Simulation summary

Task: estimate the DFT (r2SCAN) result for a substitutional P impurity at the S site in a sheet of GdSI (1/12 substitution).
Answer: largest local magnetic moment (spin contribution) 7.020 Bohr magnetons

Q: What does r2SCAN+D3(BJ) give for a neutral Sn vacancy in MgSnZn2O4 (Pmm2) (calculated in a cell of 32 atoms)?
A: The average outward relaxation of the first-neighbor shell around the defect is 0.425 angstrom and the largest displacement of a host atom is 0.981 angstrom.

Q: What does DD-r2SCANH give for Na4H4Cl5F3 (Cm)?
A: The calculated band gap Eg is 8.8 eV.

Q: What does DFT (r2SCAN) give for a substitutional N impurity at the O site (site 8 of 9) in Al2O3 (Pm) (1/18 substitution)?
A: The cell parameter a is 7.252 angstrom, the lattice constant b is 3.057 angstrom, the unit-cell edge length c is 7.616 angstrom, the average distance from the dopant site to its 3 nearest neighbors is 1.877 angstrom and the relative variation of the volume per atom is 1.540 %.

Q: What does MS-PBEl give for SnPb2Cd2S5 (Cm)?
A: The electron band mass is 0.30 m₀.

Q: What does DFT-PBEsol give for LaIrGe2Si (I4mm)?
A: The enthalpy of formation is -0.8 eV per atom.

Task: estimate the DFT-PBEsol result for a neutral Nb-on-Al antisite defect in Nb8Al (Fmmm) (in the aluminum-rich limit, using a cell of 36 atoms).
Answer: E_form 0.3 eV

Task: estimate the DFT-PBEsol result for the (10-10) surface of Pd4Cu3Ga2 (P-3m1) (7.2 Å film).
Answer: work function φ 4.7 eV

Task: estimate the optB88-vdW result for the (110) face of MgPt2Al (P4/mmm) (8.2 Å thick) (remark: doubtful: it includes the strain energy of another functional's geometry).
Answer: surface energy per unit area 1.5 J m⁻²

Q: What does DFT (r2SCAN) give for K2MnI6 (Fm-3m)?
A: The calculated band gap Eg is 0.0 eV.

Q: What does hybrid DFT (HSE06) give for CuAgAl2O4 (P2/m)?
A: The calculated band gap Eg is 3.0 eV.

Q: What does r2SCAN+rVV10 give for a freestanding sheet of HfVS2Se2?
A: The calculated band gap Eg is 0.0 eV.